The reaction AsH3(g) → AsH2* + H* (dissociative adsorption; AsH2 goes to the Ga atom and H to the As atom) at two bonded surface atoms (bare Ga and bare As) on pristine GaAs(110) surface with +1.5% strain applied in the surface plane (cell cross-section 1.39 nm² parallel to the surface) was studied in r2SCAN+rVV10, where its transition-state Bader charge of the reacting Ga atom equals 0.72 e and its transition-state Bader charge of the reacting H atom equals 0.01 e.
Within ωB97M-V/SMD//B3LYP-D4, the second transition state for Y–O bond cleavage in Y(OH)F(H2O)-OY(OH)2(H2O) (Y2O3 cluster model) by HF in aqueous solution (3 further explicit waters, etchant at 1 mol/L, a path on which the metal first binds the new group; at this point: Y-O breaks) is found to have a WBI(Y–O_leaving) of 0.08, an IAO-derived charge of the yttrium center of 1.54 e and an IAO charge q(O) of the leaving atom of -0.85 e.